First-principles data

| compound | symmetry | theory | remark | E_mix (ref. Ti2WAl and Nb2WAl, both P4/mmm) [meV/atom] |
|---|---|---|---|---|
| TiNbWAl | No. 139 | LDA (VWN) | doubtful: it includes the strain energy of another functional's geometry | -25.68 |